DFT results

scalar-relativistic ωB97M-V run on Si–Lu pair (neutral atoms, isolated), lowest electronic state found, relative to the separate atoms (remark: not checked against measurements) finished: interaction energy ΔE_int at 0.6 Å = 773.2 eV, interaction energy ΔE_int at 0.7 Å = 452.5 eV, interaction energy ΔE_int at 0.8 Å = 282.6 eV, interaction energy ΔE_int at 0.9 Å = 182.3 eV, interaction energy ΔE_int at 1 Å = 117.6 eV, interaction energy ΔE_int at 1.1 Å = 75.65 eV
scalar-relativistic LDA run on N–Pb pair (neutral atoms, isolated), lowest electronic state found, relative to the separate atoms (remark: not checked against measurements; lacks spin-orbit coupling, which matters here) finished: interaction energy ΔE_int at 1.4 Å = 5.625 eV, interaction energy ΔE_int at 1.5 Å = 1.273 eV, interaction energy ΔE_int at 1.6 Å = -1.313 eV, interaction energy ΔE_int at 1.8 Å = -3.436 eV, interaction energy ΔE_int at 2 Å = -3.579 eV
scalar-relativistic r²SCAN run on O–Bi pair (neutral atoms, isolated), lowest electronic state found, relative to the separate atoms (remark: not checked against measurements) finished: interaction energy ΔE_int at 0.5 Å = 1065.3 eV, interaction energy ΔE_int at 0.6 Å = 597.7 eV, interaction energy ΔE_int at 0.7 Å = 350.6 eV, interaction energy ΔE_int at 0.8 Å = 213.3 eV
scalar-relativistic ωB97M-V run on an isolated pair of neutral He and Mg atoms, lowest electronic state found, relative to the separate atoms (remark: not checked against measurements) finished: interaction energy ΔE_int at 0.6 Å = 63.66 eV, interaction energy ΔE_int at 0.7 Å = 40.69 eV, interaction energy ΔE_int at 0.8 Å = 26.01 eV, interaction energy ΔE_int at 0.9 Å = 16.79 eV, interaction energy ΔE_int at 1 Å = 11.03 eV, interaction energy ΔE_int at 1.1 Å = 7.426 eV
scalar-relativistic r²SCAN run on Te–I pair (neutral atoms, isolated), lowest electronic state found, relative to the separate atoms (remark: not checked against measurements) finished: interaction energy ΔE_int at 1.4 Å = 68.05 eV, interaction energy ΔE_int at 1.5 Å = 46.80 eV, interaction energy ΔE_int at 1.6 Å = 31.74 eV, interaction energy ΔE_int at 1.8 Å = 13.39 eV, interaction energy ΔE_int at 2 Å = 4.302 eV, interaction energy ΔE_int at 2.2 Å = 0.059 eV
scalar-relativistic ωB97M-V run on Al–Ge pair (neutral atoms, isolated), lowest electronic state found, relative to the separate atoms (remark: not checked against measurements) finished: interaction energy ΔE_int at 0.2 Å = 7956.0 eV, interaction energy ΔE_int at 0.25 Å = 4996.3 eV, interaction energy ΔE_int at 0.3 Å = 3268.4 eV, interaction energy ΔE_int at 0.35 Å = 2210.1 eV, interaction energy ΔE_int at 0.4 Å = 1542.3 eV, interaction energy ΔE_int at 0.45 Å = 1113.1 eV
scalar-relativistic MP2 run on an isolated pair of neutral K and Mo atoms, lowest electronic state found, relative to the separate atoms (remark: not checked against measurements; less sure, as one determinant describes the pair poorly) finished: interaction energy ΔE_int at 2.2 Å = 1.802 eV, interaction energy ΔE_int at 2.4 Å = 0.857 eV, interaction energy ΔE_int at 2.6 Å = 0.260 eV, interaction energy ΔE_int at 2.8 Å = -0.105 eV, interaction energy ΔE_int at 3 Å = -0.311 eV
scalar-relativistic MP2 run on I–Re pair (neutral atoms, isolated), lowest electronic state found, relative to the separate atoms (remark: not checked against measurements; lacks spin-orbit coupling, which matters here) finished: interaction energy ΔE_int at 2 Å = 2.224 eV, interaction energy ΔE_int at 2.2 Å = -0.718 eV
scalar-relativistic r²SCAN run on C–Re pair (neutral atoms, isolated), lowest electronic state found, relative to the separate atoms (remark: not checked against measurements) finished: interaction energy ΔE_int at 0.2 Å = 7129.4 eV, interaction energy ΔE_int at 0.25 Å = 4349.8 eV, interaction energy ΔE_int at 0.3 Å = 2837.0 eV, interaction energy ΔE_int at 0.35 Å = 1913.6 eV, interaction energy ΔE_int at 0.4 Å = 1322.9 eV, interaction energy ΔE_int at 0.45 Å = 938.8 eV
scalar-relativistic PBE0 run on Mn–Ge pair (neutral atoms, isolated), lowest electronic state found, relative to the separate atoms (remark: not checked against measurements) finished: interaction energy ΔE_int at 0.25 Å = 8475.2 eV, interaction energy ΔE_int at 0.3 Å = 5506.5 eV, interaction energy ΔE_int at 0.35 Å = 3790.2 eV, interaction energy ΔE_int at 0.4 Å = 2598.6 eV, interaction energy ΔE_int at 0.45 Å = 1791.7 eV, interaction energy ΔE_int at 0.5 Å = 1270.2 eV
scalar-relativistic ωB97M-V run on He–S pair (neutral atoms, isolated), lowest electronic state found, relative to the separate atoms (remark: not checked against measurements) finished: interaction energy ΔE_int at 2 Å = 0.549 eV, interaction energy ΔE_int at 2.2 Å = 0.269 eV, interaction energy ΔE_int at 2.4 Å = 0.126 eV, interaction energy ΔE_int at 2.6 Å = 0.056 eV, interaction energy ΔE_int at 2.8 Å = 0.024 eV
scalar-relativistic r²SCAN run on Se–Rb pair (neutral atoms, isolated), lowest electronic state found, relative to the separate atoms (remark: not checked against measurements) finished: interaction energy ΔE_int at 0.3 Å = 8080.4 eV, interaction energy ΔE_int at 0.35 Å = 5458.2 eV, interaction energy ΔE_int at 0.4 Å = 3796.0 eV, interaction energy ΔE_int at 0.45 Å = 2710.7 eV, interaction energy ΔE_int at 0.5 Å = 2005.5 eV, interaction energy ΔE_int at 0.6 Å = 1115.0 eV
scalar-relativistic LDA run on an isolated pair of neutral Ni and Xe atoms, lowest electronic state found, relative to the separate atoms (remark: not checked against measurements) finished: interaction energy ΔE_int at 0.7 Å = 697.9 eV, interaction energy ΔE_int at 0.8 Å = 421.8 eV, interaction energy ΔE_int at 0.9 Å = 253.5 eV, interaction energy ΔE_int at 1 Å = 153.3 eV, interaction energy ΔE_int at 1.1 Å = 94.10 eV, interaction energy ΔE_int at 1.2 Å = 58.52 eV
scalar-relativistic LDA run on an isolated pair of neutral Br and Ir atoms, lowest electronic state found, relative to the separate atoms (remark: not checked against measurements; lacks spin-orbit coupling, which matters here) finished: interaction energy ΔE_int at 1.8 Å = -0.907 eV, interaction energy ΔE_int at 2 Å = -3.685 eV, interaction energy ΔE_int at 2.2 Å = -4.291 eV
scalar-relativistic CCSD(T) run on N–K pair (neutral atoms, isolated), lowest electronic state found, relative to the separate atoms (remark: not checked against measurements) finished: interaction energy ΔE_int at 0.1 Å = 9894.1 eV, interaction energy ΔE_int at 0.125 Å = 6957.0 eV, interaction energy ΔE_int at 0.15 Å = 5145.8 eV, interaction energy ΔE_int at 0.2 Å = 3065.7 eV, interaction energy ΔE_int at 0.25 Å = 1942.0 eV, interaction energy ΔE_int at 0.3 Å = 1288.9 eV
scalar-relativistic MP2 run on an isolated pair of neutral Li and V atoms, lowest electronic state found, relative to the separate atoms (remark: not checked against measurements; less sure, as one determinant describes the pair poorly) finished: interaction energy ΔE_int at 1.6 Å = 1.867 eV, interaction energy ΔE_int at 1.8 Å = 0.614 eV, interaction energy ΔE_int at 2 Å = -0.070 eV, interaction energy ΔE_int at 2.2 Å = -0.445 eV
scalar-relativistic LDA run on Ga + Ga system (two neutral atoms in free space), lowest electronic state found, relative to the separate atoms (remark: not checked against measurements) finished: interaction energy ΔE_int at 0.25 Å = 9808.9 eV, interaction energy ΔE_int at 0.3 Å = 6453.0 eV, interaction energy ΔE_int at 0.35 Å = 4290.1 eV, interaction energy ΔE_int at 0.4 Å = 2910.9 eV, interaction energy ΔE_int at 0.45 Å = 2054.8 eV, interaction energy ΔE_int at 0.5 Å = 1499.0 eV
scalar-relativistic PBE0 run on N–Te pair (neutral atoms, isolated), lowest electronic state found, relative to the separate atoms (remark: not checked against measurements) finished: interaction energy ΔE_int at 1.6 Å = -1.233 eV, interaction energy ΔE_int at 1.8 Å = -2.718 eV
scalar-relativistic ωB97M-V run on Ba–Pt pair (neutral atoms, isolated), lowest electronic state found, relative to the separate atoms (remark: not checked against measurements; lacks spin-orbit coupling, which matters here) finished: interaction energy ΔE_int at 1.2 Å = 132.4 eV, interaction energy ΔE_int at 1.3 Å = 82.75 eV, interaction energy ΔE_int at 1.4 Å = 51.30 eV, interaction energy ΔE_int at 1.5 Å = 31.13 eV, interaction energy ΔE_int at 1.6 Å = 18.09 eV, interaction energy ΔE_int at 1.8 Å = 4.300 eV
scalar-relativistic ωB97M-V run on an isolated pair of neutral Na and Zn atoms, lowest electronic state found, relative to the separate atoms (remark: not checked against measurements) finished: interaction energy ΔE_int at 0.45 Å = 893.6 eV, interaction energy ΔE_int at 0.5 Å = 657.0 eV, interaction energy ΔE_int at 0.6 Å = 378.1 eV, interaction energy ΔE_int at 0.7 Å = 232.6 eV, interaction energy ΔE_int at 0.8 Å = 143.9 eV, interaction energy ΔE_int at 0.9 Å = 87.75 eV
scalar-relativistic LDA run on an isolated pair of neutral B and Si atoms, lowest electronic state found, relative to the separate atoms (remark: not checked against measurements) finished: interaction energy ΔE_int at 0.3 Å = 790.4 eV, interaction energy ΔE_int at 0.35 Å = 558.1 eV, interaction energy ΔE_int at 0.4 Å = 400.1 eV, interaction energy ΔE_int at 0.45 Å = 291.2 eV, interaction energy ΔE_int at 0.5 Å = 215.3 eV, interaction energy ΔE_int at 0.6 Å = 123.9 eV
scalar-relativistic ωB97M-V run on Sc–Lu pair (neutral atoms, isolated), lowest electronic state found, relative to the separate atoms (remark: not checked against measurements) finished: interaction energy ΔE_int at 0.3 Å = 8471.6 eV, interaction energy ΔE_int at 0.35 Å = 5639.6 eV, interaction energy ΔE_int at 0.4 Å = 3859.1 eV, interaction energy ΔE_int at 0.45 Å = 2682.6 eV, interaction energy ΔE_int at 0.5 Å = 1908.4 eV, interaction energy ΔE_int at 0.6 Å = 1038.5 eV
scalar-relativistic r²SCAN run on Ne–Tl pair (neutral atoms, isolated), lowest electronic state found, relative to the separate atoms (remark: not checked against measurements) finished: interaction energy ΔE_int at 0.6 Å = 698.9 eV, interaction energy ΔE_int at 0.7 Å = 412.1 eV, interaction energy ΔE_int at 0.8 Å = 254.2 eV
scalar-relativistic MP2 run on In–Pt pair (neutral atoms, isolated), lowest electronic state found, relative to the separate atoms (remark: not checked against measurements) finished: interaction energy ΔE_int at 0.9 Å = 481.6 eV, interaction energy ΔE_int at 1 Å = 305.2 eV